Calculated properties

r²SCAN+rVV10 run on Cs₂BaHgCl₆ (space group Fm3̄m, cubic) finished: E_form = -2.1 eV per atom
r²SCAN+rVV10 run on Cs₂AuOBr (space group C222₁, orthorhombic) finished: net magnetization = 0.0 μB/atom
r2SCAN meta-GGA run on YCo₅P₃ (space group Cmcm, orthorhombic) finished: computed E_g = 0.0 eV
r²SCAN+U run on Li7CuFe2O10 (space group P-1) finished: mass density = 3.84 g/cc, energy above the convex hull of competing phases = -2 meV/atom